First-principles data

Within r2SCAN+rVV10, an N atom (in C6H16NSi; bonded to 2 C and Si; accepting an H bond from O) of reacted SiH3(NiPr2) (split into C6H16NSi (on O) and H (on Si)) on a-SiO2 functionalized with OH at 4.1 groups/nm² (adsorbed at an areal density of 0.69/nm²) (remark: one small patch, and a learned potential made the glass; the surface is metastable, as it has a lower form; other products may be lower) is found to have a length of the shortest nitrogen–carbon bond of 1.49 angstrom, a longest N–C bond length of 1.50 angstrom, a r(N-Si) of 1.74 angstrom, an accepted H-bond length (H···acceptor, O donor) of 1.76 angstrom and a perpendicular height above the outermost heavy atom of the adsorbate-free substrate of 0.9 angstrom.